Relaxed structures from a DFT study of a Ga vacancy near the interface of pseudomorphic Al0.5Ga0.5N on GaN(0001)

They can include metastable forms and reference structures, such as a clean host or a free molecule. Learned potentials proposed many of the starting structures, and made any amorphous part.

A periodic cell (Al40Ga119N160, charge -1), relaxed in r2SCAN:
319
Lattice="12.7344 0 0 0 11.0283 0 0 0 25.6158" pbc="T T T"
N 0 1.838 0.723
N 3.18 1.836 0.677
N 6.367 1.838 0.724
N 9.548 1.836 0.679
N 1.589 4.594 0.675
N 4.776 4.596 0.721
N 7.956 4.593 0.678
N 11.143 4.595 0.724
N 3.184 7.352 0.72
N 6.364 7.35 0.676
N 9.551 7.352 0.724
N 12.732 7.35 0.676
N 1.592 10.109 0.721
N 4.772 10.107 0.676
N 7.959 10.11 0.724
N 11.139 10.107 0.678
Ga 1.596 0.921 1.345
Ga 4.768 0.915 1.333
Ga 7.963 0.922 1.347
Ga 11.136 0.915 1.335
Ga 0.004 3.679 1.346
Ga 3.177 3.673 1.332
Ga 6.37 3.679 1.346
Ga 9.544 3.672 1.335
Ga 1.585 6.429 1.332
Ga 4.779 6.435 1.344
Ga 7.952 6.429 1.334
Ga 11.147 6.436 1.346
Ga 3.187 9.192 1.344
Ga 6.36 9.186 1.333
Ga 9.555 9.192 1.346
Ga 12.728 9.186 1.333
N 1.591 0.919 3.299
N 4.771 0.917 3.292
N 7.959 0.92 3.301
N 11.138 0.917 3.293
N -0.001 3.676 3.299
N 3.179 3.674 3.291
N 6.367 3.676 3.3
N 9.546 3.674 3.293
N 1.588 6.431 3.29
N 4.775 6.433 3.298
N 7.955 6.431 3.292
N 11.142 6.433 3.3
N 3.183 9.19 3.298
N 6.363 9.188 3.292
N 9.55 9.19 3.3
N 12.73 9.188 3.291
Ga 3.182 1.838 3.934
Ga 6.364 1.837 3.932
Ga 9.549 1.838 3.936
Ga 12.732 1.837 3.931
Ga 1.591 4.595 3.934
Ga 4.772 4.594 3.931
Ga 7.957 4.595 3.936
Ga 11.139 4.594 3.932
Ga -0.001 7.351 3.934
Ga 3.18 7.351 3.93
Ga 6.365 7.351 3.934
Ga 9.547 7.351 3.931
Ga 1.589 10.108 3.93
Ga 4.773 10.109 3.934
Ga 7.956 10.108 3.931
Ga 11.141 10.109 3.934
N 3.181 1.837 5.886
N 6.364 1.837 5.887
N 9.548 1.838 5.89
N 12.731 1.837 5.886
N 1.589 4.594 5.887
N 4.772 4.594 5.886
N 7.956 4.594 5.889
N 11.139 4.593 5.886
N 3.18 7.351 5.883
N 6.364 7.351 5.887
N 9.547 7.351 5.886
N 12.732 7.351 5.887
N 1.589 10.108 5.885
N 4.772 10.108 5.887
N 7.956 10.109 5.886
N 11.139 10.109 5.887
Ga 1.589 0.917 6.527
Ga 4.772 0.918 6.528
Ga 7.955 0.918 6.528
Ga 11.14 0.918 6.528
Ga 3.181 3.674 6.527
Ga 6.363 3.675 6.529
Ga 9.548 3.676 6.53
Ga 12.731 3.675 6.527
Ga 1.59 6.432 6.527
Ga 4.77 6.432 6.528
Ga 7.955 6.433 6.528
Ga 11.139 6.432 6.527
Ga 3.18 9.187 6.527
Ga 6.364 9.189 6.526
Ga 9.547 9.189 6.527
Ga 12.732 9.189 6.525
N 1.588 0.917 8.479
N 4.771 0.918 8.478
N 7.954 0.919 8.483
N 11.139 0.919 8.48
N 3.18 3.672 8.476
N 6.362 3.675 8.482
N 9.546 3.677 8.482
N 12.729 3.674 8.48
N 1.589 6.432 8.476
N 4.769 6.432 8.479
N 7.954 6.432 8.479
N 11.137 6.431 8.479
N 3.179 9.186 8.479
N 6.365 9.19 8.474
N 9.546 9.189 8.481
N 12.729 9.19 8.472
Ga 3.18 1.836 9.124
Ga 6.36 1.837 9.125
Ga 9.548 1.839 9.121
Ga 12.731 1.836 9.124
Ga 1.59 4.595 9.121
Ga 4.767 4.595 9.124
Ga 7.954 4.596 9.123
Ga 11.139 4.594 9.125
Ga 3.177 7.348 9.132
Ga 6.361 7.353 9.12
Ga 9.546 7.35 9.123
Ga 12.733 7.352 9.118
Ga 1.587 10.105 9.122
Ga 4.772 10.106 9.12
Ga 7.953 10.107 9.123
Ga 11.141 10.108 9.119
N 3.182 1.831 11.074
N 6.359 1.836 11.078
N 9.549 1.842 11.072
N 12.728 1.834 11.076
N 1.592 4.589 11.061
N 4.763 4.59 11.07
N 7.954 4.598 11.075
N 11.137 4.594 11.079
N 3.174 7.347 11.083
N 6.364 7.357 11.063
N 9.543 7.351 11.075
N 12.729 7.357 11.057
N 1.58 10.103 11.066
N 4.779 10.106 11.061
N 7.954 10.109 11.077
N 11.139 10.111 11.07
Ga 1.589 0.908 11.715
Ga 4.769 0.907 11.726
Ga 7.955 0.921 11.709
Ga 11.137 0.917 11.719
Ga 0.004 3.678 11.714
Ga 3.175 3.672 11.721
Ga 6.355 3.681 11.715
Ga 9.544 3.679 11.721
Ga 4.761 6.439 11.744
Ga 7.945 6.437 11.723
Ga 11.147 6.438 11.711
Ga 3.18 9.179 11.74
Ga 6.359 9.187 11.72
Ga 9.549 9.19 11.708
Ga 12.73 9.184 11.718
Ga 1.587 6.432 11.761
N 1.36 6.304 13.627
N 4.987 6.352 13.616
N 3.216 9.402 13.607
N 1.605 0.944 13.664
N 4.76 0.917 13.688
N 7.995 0.937 13.661
N 11.099 0.895 13.684
N 3.145 3.646 13.684
N 0.009 3.665 13.663
N 6.403 3.682 13.663
N 9.514 3.658 13.686
N 7.947 6.422 13.686
N 11.145 6.454 13.66
N 6.346 9.179 13.685
N 9.58 9.213 13.661
N 12.688 9.175 13.682
Al 3.18 1.828 14.263
Ga 6.373 1.839 14.282
Al 9.549 1.84 14.266
Ga 12.724 1.828 14.281
Al 1.583 4.591 14.265
Ga 4.756 4.602 14.284
Al 7.952 4.601 14.264
Ga 11.144 4.6 14.273
Al 6.37 7.363 14.278
Ga 9.549 7.362 14.284
Al 12.732 7.354 14.268
Ga 1.595 10.086 14.279
Al 4.78 10.105 14.273
Ga 7.961 10.113 14.279
Al 11.139 10.108 14.266
N 3.149 1.814 16.163
N 9.517 1.82 16.163
N 0.023 1.851 16.243
N 6.402 1.853 16.243
N 1.554 4.562 16.164
N 4.806 4.599 16.243
N 7.925 4.578 16.163
N 11.17 4.613 16.237
N 6.347 7.337 16.172
N 12.69 7.337 16.166
N 9.581 7.373 16.245
N 1.613 10.129 16.241
N 4.752 10.096 16.169
N 7.991 10.128 16.241
N 11.106 10.091 16.164
N 3.218 7.365 16.429
Al 1.593 0.918 16.797
Ga 4.767 0.914 16.803
Al 7.964 0.921 16.802
Ga 11.133 0.912 16.805
Al 0.002 3.678 16.798
Ga 3.173 3.671 16.8
Al 6.371 3.677 16.799
Ga 9.542 3.674 16.801
Ga 1.598 6.434 16.756
Al 4.777 6.434 16.777
Ga 7.953 6.43 16.807
Al 11.148 6.437 16.8
Al 3.187 9.186 16.774
Ga 6.357 9.185 16.807
Al 9.555 9.194 16.803
Ga 12.729 9.183 16.803
N 1.624 0.942 18.696
N 7.996 0.938 18.699
N 0.03 3.693 18.696
N 6.407 3.693 18.698
N 4.83 6.441 18.703
N 11.174 6.452 18.698
N 3.218 9.23 18.7
N 9.586 9.21 18.7
N 4.745 0.904 18.768
N 11.108 0.899 18.769
N 3.151 3.655 18.767
N 9.518 3.656 18.766
N 1.546 6.406 18.764
N 7.933 6.413 18.771
N 6.337 9.172 18.771
N 12.7 9.172 18.768
Ga 0.006 1.842 19.33
Al 3.178 1.836 19.329
Ga 6.375 1.842 19.331
Al 9.546 1.835 19.332
Al 1.585 4.594 19.323
Ga 4.784 4.596 19.328
Al 7.955 4.592 19.331
Ga 11.15 4.599 19.33
Al 6.367 7.348 19.33
Al 12.732 7.346 19.324
Ga 3.191 7.354 19.281
Ga 9.56 7.356 19.332
Ga 1.599 10.114 19.327
Al 4.771 10.109 19.329
Ga 7.966 10.113 19.333
Al 11.139 10.105 19.332
N 3.147 1.816 21.225
N 9.515 1.817 21.227
N 1.555 4.572 21.223
N 7.924 4.574 21.227
N 6.335 7.332 21.227
N 12.697 7.332 21.224
N 4.742 10.089 21.226
N 11.106 10.088 21.227
N 0.03 1.855 21.297
N 6.399 1.855 21.297
N 4.807 4.609 21.296
N 11.173 4.613 21.296
N 3.216 7.37 21.276
N 9.582 7.37 21.298
N 1.621 10.128 21.296
N 7.991 10.128 21.299
Ga 1.588 6.43 21.846
Al 1.595 0.92 21.861
Ga 4.766 0.913 21.859
Al 7.963 0.921 21.863
Ga 11.134 0.913 21.861
Al 0.004 3.678 21.86
Ga 3.174 3.67 21.857
Al 6.371 3.678 21.862
Ga 9.542 3.671 21.861
Al 4.775 6.437 21.85
Ga 7.95 6.428 21.861
Al 11.148 6.435 21.861
Al 3.187 9.187 21.85
Ga 6.358 9.185 21.859
Al 9.555 9.192 21.863
Ga 12.726 9.184 21.858
N 1.627 0.939 23.758
N 4.74 0.899 23.822
N 7.994 0.939 23.76
N 11.107 0.898 23.823
N 0.035 3.696 23.758
N 3.148 3.655 23.82
N 6.403 3.696 23.759
N 9.516 3.655 23.823
N 1.557 6.413 23.815
N 7.924 6.412 23.823
N 4.81 6.454 23.752
N 11.178 6.453 23.759
N 3.219 9.21 23.752
N 6.332 9.17 23.822
N 9.586 9.21 23.76
N 12.699 9.169 23.821
Ga 0.004 1.84 24.386
Al 3.18 1.836 24.393
Ga 6.371 1.84 24.387
Al 9.547 1.836 24.396
Al 1.589 4.594 24.391
Ga 4.779 4.599 24.383
Al 7.955 4.593 24.395
Ga 11.147 4.597 24.386
Al 6.362 7.349 24.392
Al 12.732 7.349 24.391
Ga 3.187 7.354 24.381
Ga 9.555 7.354 24.387
Ga 1.597 10.11 24.383
Al 4.771 10.106 24.391
Ga 7.963 10.111 24.387
Al 11.14 10.107 24.395

A periodic cell (Al40Ga119N160, charge -1), relaxed in r2SCAN:
319
Lattice="12.7344 0 0 0 11.0283 0 0 0 25.6158" pbc="T T T"
N 0 1.84 0.726
N 3.181 1.838 0.681
N 6.368 1.84 0.728
N 9.548 1.838 0.682
N 1.589 4.595 0.675
N 4.777 4.596 0.722
N 7.957 4.593 0.682
N 11.143 4.596 0.726
N 3.185 7.353 0.719
N 6.365 7.35 0.679
N 9.553 7.353 0.727
N 12.732 7.351 0.676
N 1.594 10.11 0.722
N 4.773 10.108 0.678
N 7.961 10.111 0.728
N 11.14 10.109 0.682
Ga 1.596 0.922 1.344
Ga 4.769 0.916 1.334
Ga 7.963 0.923 1.349
Ga 11.136 0.917 1.336
Ga 0.005 3.681 1.346
Ga 3.177 3.675 1.333
Ga 6.37 3.68 1.348
Ga 9.545 3.673 1.338
Ga 1.586 6.431 1.33
Ga 4.779 6.436 1.343
Ga 7.953 6.43 1.335
Ga 11.148 6.437 1.347
Ga 3.188 9.192 1.343
Ga 6.361 9.186 1.334
Ga 9.556 9.193 1.348
Ga 12.729 9.186 1.332
N 1.588 0.922 3.297
N 4.77 0.919 3.292
N 7.957 0.922 3.302
N 11.135 0.92 3.294
N 3.178 3.678 3.291
N 6.365 3.679 3.301
N 9.545 3.676 3.296
N 12.732 3.68 3.299
N 1.587 6.434 3.288
N 4.774 6.434 3.296
N 7.955 6.431 3.293
N 11.141 6.436 3.3
N 3.182 9.192 3.296
N 6.363 9.189 3.293
N 9.55 9.192 3.3
N 12.729 9.189 3.29
Ga 3.179 1.841 3.928
Ga 6.363 1.84 3.93
Ga 9.547 1.84 3.938
Ga 12.728 1.841 3.928
Ga 1.589 4.599 3.932
Ga 4.771 4.597 3.932
Ga 7.956 4.596 3.938
Ga 11.138 4.596 3.931
Ga -0.001 7.353 3.933
Ga 3.179 7.351 3.926
Ga 6.364 7.35 3.931
Ga 9.547 7.352 3.931
Ga 1.587 10.11 3.925
Ga 4.772 10.11 3.931
Ga 7.957 10.111 3.928
Ga 11.14 10.111 3.933
N 3.175 1.842 5.88
N 6.361 1.841 5.886
N 9.541 1.841 5.893
N 12.722 1.843 5.882
N 1.584 4.601 5.884
N 4.771 4.598 5.887
N 7.952 4.594 5.892
N 11.133 4.598 5.885
N 6.362 7.348 5.883
N 3.178 7.352 5.878
N 9.545 7.354 5.886
N 12.731 7.353 5.886
N 1.584 10.111 5.878
N 4.771 10.11 5.885
N 7.958 10.114 5.883
N 11.137 10.112 5.885
Ga 1.58 0.923 6.513
Ga 4.766 0.925 6.514
Ga 7.948 0.921 6.53
Ga 11.134 0.921 6.524
Ga 3.175 3.682 6.52
Ga 6.359 3.677 6.532
Ga 9.545 3.68 6.531
Ga 12.727 3.682 6.524
Ga 1.59 6.438 6.531
Ga 4.766 6.437 6.53
Ga 7.954 6.433 6.527
Ga 11.138 6.435 6.527
Ga 3.173 9.187 6.515
Ga 6.369 9.187 6.508
Ga 9.546 9.191 6.525
Ga 12.728 9.191 6.52
N 1.569 0.927 8.462
N 4.759 0.925 8.465
N 7.939 0.922 8.492
N 11.126 0.921 8.476
N 3.172 3.683 8.465
N 6.355 3.673 8.491
N 9.541 3.679 8.484
N 12.723 3.686 8.474
N 1.592 6.442 8.48
N 4.762 6.44 8.483
N 7.955 6.429 8.477
N 11.137 6.437 8.477
N 3.17 9.191 8.465
N 6.378 9.182 8.451
N 9.546 9.191 8.48
N 12.725 9.194 8.466
Ga 3.158 1.848 9.096
Ga 6.34 1.836 9.129
Ga 9.539 1.842 9.118
Ga 12.715 1.85 9.112
Ga 1.585 4.604 9.123
Ga 4.757 4.601 9.126
Ga 7.949 4.596 9.126
Ga 11.134 4.603 9.126
Ga 6.362 7.349 9.119
Ga 9.545 7.35 9.123
Ga -0.001 7.356 9.122
Ga 1.578 10.118 9.1
Ga 4.784 10.098 9.054
Ga 7.953 10.104 9.116
Ga 11.14 10.111 9.116
Ga 3.175 7.362 9.152
N 3.146 1.837 11.041
N 1.577 10.131 11.048
N 4.819 10.085 10.976
N 6.315 1.817 11.116
N 9.527 1.842 11.074
N 12.695 1.857 11.059
N 1.59 4.601 11.057
N 4.75 4.595 11.066
N 7.941 4.588 11.08
N 11.126 4.604 11.079
N 9.544 7.349 11.073
N -0.001 7.365 11.055
N 3.18 7.395 11.115
N 6.373 7.351 11.054
N 7.962 10.105 11.077
N 11.145 10.114 11.069
Ga 4.699 0.853 11.637
Ga 3.211 9.254 11.648
Ga 1.543 0.938 11.699
Ga 7.939 0.912 11.689
Ga 11.125 0.92 11.71
Ga 3.165 3.676 11.713
Ga 6.331 3.684 11.707
Ga 9.54 3.682 11.722
Ga 12.733 3.7 11.716
Ga 7.947 6.434 11.725
Ga 11.156 6.449 11.719
Ga 0.01 9.185 11.709
Ga 6.372 9.169 11.699
Ga 9.56 9.184 11.704
Ga 1.595 6.444 11.8
Ga 4.765 6.445 11.784
N 4.223 0.443 13.527
N 3.363 9.984 13.486
N 1.468 1.003 13.648
N 1.418 6.323 13.644
N 4.974 6.367 13.626
N 8.002 0.901 13.657
N 11.077 0.882 13.677
N 3.151 3.606 13.675
N 9.512 3.648 13.691
N 6.391 3.666 13.663
N 12.725 3.686 13.663
N 7.984 6.41 13.687
N 11.158 6.476 13.665
N 6.411 9.124 13.681
N 0.012 9.184 13.677
N 9.611 9.205 13.659
Al 3.036 1.807 14.258
Al 9.576 1.835 14.269
Ga 12.65 1.877 14.292
Al 1.579 4.624 14.25
Al 7.97 4.617 14.263
Ga 11.149 4.629 14.272
Ga 4.723 4.65 14.283
Al 0.05 7.329 14.259
Al 6.385 7.282 14.271
Ga 9.572 7.351 14.289
Ga 8.005 10.069 14.297
Al 11.168 10.099 14.265
Ga 1.568 10.203 14.287
Ga 6.638 1.969 14.383
Al 4.925 9.936 14.408
N 3.146 1.8 16.149
N 9.51 1.811 16.165
N 1.557 4.558 16.159
N 4.801 4.599 16.246
N 7.923 4.564 16.162
N 11.167 4.614 16.239
N 6.364 7.322 16.177
N 12.7 7.335 16.164
N 1.636 10.138 16.233
N 4.79 10.063 16.232
N 11.123 10.087 16.163
N 6.4 1.839 16.251
N 0.012 1.857 16.253
N 9.589 7.367 16.252
N 8.008 10.115 16.253
N 3.229 7.391 16.435
Ga 1.641 6.453 16.735
Al 1.584 0.921 16.812
Ga 4.746 0.897 16.81
Al 7.985 0.894 16.834
Ga 11.137 0.904 16.818
Al 0.008 3.689 16.802
Ga 3.169 3.676 16.795
Al 6.356 3.703 16.819
Ga 9.548 3.672 16.807
Ga 7.962 6.423 16.817
Al 11.165 6.439 16.803
Al 4.75 6.456 16.776
Ga 0.015 9.17 16.8
Al 3.186 9.152 16.825
Al 9.58 9.181 16.813
Ga 6.399 9.142 16.86
N 1.624 0.946 18.703
N 7.999 0.932 18.713
N 0.032 3.693 18.701
N 6.412 3.686 18.704
N 4.85 6.432 18.714
N 11.181 6.451 18.702
N 9.596 9.208 18.708
N 3.222 9.254 18.735
N 4.752 0.906 18.765
N 11.109 0.895 18.777
N 3.154 3.651 18.766
N 9.523 3.651 18.77
N 1.546 6.399 18.769
N 7.944 6.406 18.779
N 6.353 9.163 18.803
N 12.711 9.173 18.768
Ga 3.196 7.351 19.247
Ga 0.008 1.847 19.336
Al 3.18 1.838 19.336
Ga 6.378 1.841 19.344
Al 9.553 1.834 19.344
Al 1.589 4.599 19.324
Ga 4.784 4.6 19.333
Al 7.962 4.587 19.34
Ga 11.156 4.601 19.334
Al 0.012 7.341 19.326
Al 6.372 7.331 19.35
Ga 9.57 7.35 19.34
Ga 1.603 10.119 19.346
Al 4.778 10.109 19.347
Al 11.151 10.101 19.34
Ga 7.981 10.104 19.356
N 3.152 1.813 21.23
N 9.519 1.816 21.235
N 1.56 4.567 21.227
N 7.928 4.57 21.234
N 6.343 7.329 21.243
N 12.7 7.333 21.228
N 4.753 10.093 21.239
N 11.111 10.087 21.233
N 0.033 1.855 21.302
N 6.403 1.854 21.304
N 4.81 4.605 21.302
N 11.176 4.612 21.3
N 3.222 7.369 21.27
N 9.587 7.369 21.305
N 1.622 10.13 21.309
N 8 10.127 21.313
Ga 1.597 6.431 21.839
Al 4.775 6.436 21.85
Al 3.192 9.183 21.848
Al 1.598 0.921 21.868
Ga 4.769 0.913 21.87
Al 7.968 0.921 21.873
Ga 11.139 0.912 21.867
Al 0.009 3.679 21.864
Ga 3.176 3.67 21.861
Al 6.373 3.678 21.869
Ga 9.547 3.671 21.868
Ga 7.957 6.425 21.87
Al 11.154 6.436 21.865
Ga 6.364 9.182 21.869
Al 9.563 9.19 21.873
Ga 12.731 9.181 21.865
N 1.629 0.942 23.764
N 4.743 0.9 23.829
N 7.997 0.94 23.767
N 11.11 0.898 23.828
N 0.037 3.696 23.761
N 3.151 3.655 23.824
N 6.406 3.696 23.765
N 9.519 3.655 23.828
N 1.56 6.413 23.814
N 7.929 6.411 23.83
N 4.813 6.453 23.754
N 11.181 6.453 23.762
N 3.222 9.21 23.753
N 6.337 9.17 23.829
N 9.59 9.21 23.767
N 12.701 9.17 23.827
Ga 0.006 1.842 24.389
Al 3.182 1.838 24.398
Ga 6.373 1.841 24.393
Al 9.55 1.836 24.4
Al 1.591 4.596 24.39
Ga 4.78 4.599 24.384
Al 7.958 4.592 24.4
Ga 11.15 4.598 24.39
Al 0.002 7.349 24.392
Al 6.364 7.348 24.394
Ga 3.189 7.354 24.378
Ga 9.559 7.353 24.391
Ga 1.601 10.11 24.383
Al 4.773 10.105 24.394
Ga 7.966 10.111 24.392
Al 11.143 10.107 24.4

A periodic cell (Al40Ga119N160, charge -1), relaxed in r2SCAN:
319
Lattice="12.7344 0 0 0 11.0283 0 0 0 25.6158" pbc="T T T"
N 3.174 1.846 0.679
N 9.536 1.843 0.677
N 12.725 1.844 0.73
N 6.359 1.85 0.717
N 1.581 4.597 0.679
N 4.767 4.604 0.72
N 7.942 4.602 0.665
N 11.131 4.6 0.726
N 3.175 7.358 0.722
N 6.352 7.356 0.673
N 9.535 7.357 0.719
N 12.719 7.355 0.685
N 1.583 10.117 0.731
N 4.767 10.115 0.676
N 7.947 10.116 0.718
N 11.127 10.113 0.683
Ga 4.763 0.923 1.338
Ga 7.952 0.927 1.348
Ga 11.125 0.921 1.341
Ga 3.17 3.679 1.343
Ga 9.53 3.679 1.336
Ga 1.577 6.434 1.34
Ga 7.94 6.434 1.339
Ga 6.352 9.191 1.34
Ga 12.718 9.192 1.343
Ga 1.589 0.929 1.355
Ga 6.363 3.687 1.351
Ga 12.73 3.684 1.354
Ga 4.77 6.442 1.353
Ga 11.133 6.441 1.352
Ga 3.182 9.198 1.351
Ga 9.542 9.197 1.35
N 1.597 0.918 3.306
N 4.775 0.915 3.296
N 7.96 0.917 3.301
N 11.141 0.916 3.296
N 0.004 3.676 3.305
N 3.185 3.674 3.298
N 6.369 3.677 3.303
N 9.546 3.674 3.294
N 1.592 6.429 3.296
N 4.778 6.432 3.303
N 7.956 6.429 3.296
N 11.143 6.433 3.304
N 0 9.187 3.298
N 3.188 9.188 3.303
N 6.366 9.185 3.296
N 9.552 9.188 3.303
Ga 0.002 1.835 3.94
Ga 3.188 1.837 3.946
Ga 6.368 1.836 3.94
Ga 9.553 1.836 3.94
Ga 1.597 4.594 3.949
Ga 4.777 4.593 3.945
Ga 7.96 4.594 3.948
Ga 11.143 4.592 3.938
Ga 0.004 7.349 3.944
Ga 3.186 7.348 3.943
Ga 6.368 7.349 3.947
Ga 9.55 7.348 3.941
Ga 1.596 10.105 3.941
Ga 4.779 10.105 3.946
Ga 7.958 10.105 3.94
Ga 11.145 10.106 3.941
N 0.015 1.827 5.892
N 3.197 1.831 5.897
N 6.379 1.831 5.894
N 9.565 1.828 5.892
N 1.609 4.586 5.901
N 4.787 4.588 5.898
N 7.97 4.587 5.902
N 11.157 4.584 5.889
N 0.017 7.341 5.894
N 3.199 7.34 5.894
N 6.378 7.34 5.899
N 9.562 7.34 5.895
N 1.608 10.097 5.893
N 4.789 10.095 5.898
N 7.969 10.097 5.894
N 11.157 10.099 5.891
Ga 1.607 0.905 6.539
Ga 4.788 0.906 6.536
Ga 7.973 0.908 6.532
Ga 11.159 0.908 6.535
Ga 0.016 3.665 6.538
Ga 6.375 3.668 6.548
Ga 9.568 3.666 6.534
Ga 1.611 6.425 6.549
Ga 7.969 6.427 6.548
Ga 11.16 6.422 6.536
Ga 0.017 9.178 6.538
Ga 3.197 9.173 6.549
Ga 6.38 9.174 6.548
Ga 9.566 9.18 6.534
Ga 3.201 3.667 6.551
Ga 4.787 6.423 6.554
N 1.617 0.896 8.488
N 4.798 0.896 8.481
N 7.985 0.902 8.483
N 11.171 0.901 8.485
N 0.026 3.657 8.487
N 3.216 3.66 8.503
N 6.383 3.663 8.504
N 9.581 3.659 8.483
N 1.626 6.419 8.495
N 4.797 6.416 8.506
N 7.977 6.423 8.502
N 11.173 6.415 8.485
N 0.028 9.171 8.482
N 3.207 9.16 8.497
N 6.391 9.162 8.499
N 9.58 9.175 8.484
Ga 0.03 1.818 9.137
Ga 3.209 1.814 9.133
Ga 6.387 1.813 9.123
Ga 9.581 1.82 9.123
Ga 1.618 4.583 9.14
Ga 7.99 4.577 9.12
Ga 11.175 4.579 9.135
Ga 0.036 7.335 9.141
Ga 9.585 7.335 9.127
Ga 1.62 10.082 9.146
Ga 4.794 10.086 9.138
Ga 7.986 10.088 9.124
Ga 11.178 10.09 9.13
Ga 4.795 4.593 9.176
Ga 3.213 7.328 9.189
Ga 6.377 7.327 9.173
N 0.036 1.81 11.087
N 3.218 1.797 11.079
N 6.399 1.801 11.07
N 9.594 1.817 11.072
N 1.627 4.57 11.072
N 4.805 4.591 11.145
N 8.009 4.569 11.065
N 11.185 4.575 11.088
N 0.048 7.333 11.076
N 3.228 7.316 11.137
N 6.383 7.316 11.14
N 9.6 7.331 11.074
N 1.625 10.072 11.085
N 4.81 10.082 11.071
N 8.003 10.085 11.073
N 11.187 10.086 11.079
Ga 1.626 0.87 11.734
Ga 4.806 0.877 11.734
Ga 8.001 0.897 11.702
Ga 11.182 0.89 11.726
Ga 3.195 3.635 11.713
Ga 6.418 3.642 11.687
Ga 0.05 3.654 11.729
Ga 9.598 3.653 11.72
Ga 8.014 6.406 11.701
Ga 11.207 6.419 11.729
Ga 0.046 9.155 11.744
Ga 6.397 9.184 11.711
Ga 9.598 9.168 11.71
Ga 1.637 6.409 11.826
Ga 3.219 9.149 11.812
Ga 4.771 6.431 11.909
N 6.504 3.613 13.624
N 1.636 0.895 13.684
N 4.812 0.891 13.699
N 8.056 0.91 13.653
N 11.145 0.862 13.692
N 0.059 3.628 13.68
N 3.167 3.581 13.67
N 9.579 3.631 13.684
N 1.484 6.292 13.686
N 8.053 6.385 13.652
N 11.221 6.437 13.682
N 0.012 9.136 13.71
N 6.407 9.183 13.667
N 9.637 9.188 13.663
N 3.277 9.301 13.672
N 5.006 6.328 13.888
Ga 4.836 4.415 14.166
Al 8.019 4.572 14.237
Al 6.538 7.369 14.174
Ga 0.036 1.795 14.281
Al 3.208 1.77 14.257
Ga 6.433 1.788 14.267
Al 9.603 1.816 14.26
Al 1.622 4.587 14.258
Ga 11.206 4.581 14.269
Al 0.105 7.3 14.278
Ga 9.634 7.336 14.273
Ga 1.684 10.023 14.292
Al 4.795 10.07 14.264
Ga 8.024 10.098 14.267
Al 11.203 10.075 14.27
Al 4.866 6.377 15.871
N 4.841 4.508 16.141
N 7.96 4.562 16.138
N 6.466 7.36 16.071
N 3.174 1.774 16.163
N 6.436 1.831 16.235
N 9.552 1.807 16.163
N 1.594 4.546 16.18
N 11.208 4.597 16.242
N 0.068 7.301 16.209
N 9.643 7.36 16.241
N 4.784 10.063 16.183
N 8.039 10.125 16.233
N 11.157 10.067 16.176
N 0.062 1.819 16.252
N 1.697 10.045 16.287
Al 1.627 0.872 16.8
Ga 4.799 0.897 16.791
Al 7.996 0.913 16.794
Ga 11.162 0.895 16.804
Ga 3.204 3.638 16.759
Al 0.03 3.65 16.797
Al 6.398 3.664 16.755
Ga 9.572 3.664 16.788
Ga 7.997 6.417 16.761
Al 11.2 6.421 16.801
Ga 0.041 9.157 16.821
Ga 6.404 9.177 16.763
Al 9.592 9.182 16.793
Ga 1.658 6.355 16.887
Al 3.288 9.161 16.906
N 3.596 7.158 16.963
N 4.528 6.629 18.484
N 1.607 0.959 18.702
N 7.981 0.963 18.694
N 0.008 3.699 18.701
N 3.109 3.664 18.735
N 6.359 3.745 18.657
N 7.86 6.437 18.724
N 11.134 6.459 18.703
N 6.316 9.221 18.733
N 9.569 9.22 18.694
N 4.735 0.93 18.762
N 11.094 0.907 18.772
N 9.491 3.673 18.756
N 1.477 6.413 18.837
N 12.683 9.181 18.792
N 3.182 9.287 18.785
Ga 4.7 4.647 19.196
Al 6.282 7.409 19.195
Al 3.163 1.85 19.322
Ga 6.355 1.877 19.311
Al 9.532 1.852 19.326
Ga 12.722 1.852 19.332
Al 1.548 4.593 19.346
Al 7.92 4.619 19.299
Ga 11.124 4.606 19.329
Ga 9.511 7.367 19.315
Al 4.758 10.15 19.349
Ga 7.953 10.133 19.318
Al 11.119 10.116 19.336
Ga 3.037 7.444 19.402
Al 12.668 7.361 19.355
Ga 1.557 10.158 19.361
N 6.255 7.34 21.123
N 3.127 1.838 21.22
N 9.492 1.833 21.222
N 1.525 4.582 21.238
N 7.894 4.595 21.195
N 4.769 4.667 21.202
N 12.652 7.349 21.249
N 4.719 10.116 21.238
N 11.077 10.102 21.231
N 0.005 1.87 21.301
N 6.375 1.886 21.278
N 11.145 4.625 21.297
N 3.159 7.399 21.335
N 9.535 7.383 21.283
N 7.96 10.141 21.285
N 1.587 10.154 21.324
Ga 3.155 3.696 21.84
Al 6.335 3.713 21.819
Ga 7.892 6.448 21.817
Al 4.734 6.46 21.843
Ga 6.328 9.191 21.835
Al 1.572 0.947 21.873
Ga 4.749 0.942 21.86
Al 7.936 0.94 21.852
Ga 11.108 0.928 21.863
Ga 9.509 3.688 21.852
Al 12.706 3.688 21.87
Ga 1.531 6.436 21.878
Al 11.101 6.447 21.867
Al 3.158 9.229 21.878
Al 9.524 9.206 21.858
Ga 12.693 9.203 21.877
N 7.971 0.953 23.75
N 6.372 3.718 23.725
N 4.789 6.468 23.739
N 4.725 0.915 23.819
N 11.086 0.91 23.825
N 1.61 0.959 23.767
N 0.012 3.708 23.765
N 3.136 3.674 23.806
N 9.488 3.669 23.814
N 1.53 6.423 23.833
N 7.888 6.429 23.789
N 11.147 6.465 23.762
N 3.199 9.229 23.769
N 6.312 9.173 23.801
N 9.563 9.222 23.754
N 12.678 9.183 23.835
Al 9.525 1.848 24.394
Al 3.167 1.853 24.397
Ga 6.353 1.862 24.379
Ga 12.718 1.852 24.396
Al 1.57 4.602 24.398
Ga 4.761 4.614 24.385
Al 7.928 4.609 24.378
Ga 11.121 4.608 24.391
Ga 3.166 7.368 24.386
Al 6.34 7.36 24.391
Ga 9.523 7.365 24.381
Al 12.704 7.361 24.404
Ga 1.576 10.128 24.397
Al 4.758 10.12 24.393
Ga 7.941 10.122 24.38
Al 11.116 10.118 24.401
